Calculations on brannerite-type MnV2O6 [#12] with r2SCAN+U yield a width of the fully spin-polarized energy window below the VBM of 1.71 eV and an energy of the other spin channel's band edge above the conduction band minimum of 0.19 eV.
With r2SCAN, we obtain for Ba4Zn3Si [#25] a calculated band gap of 0.00 eV.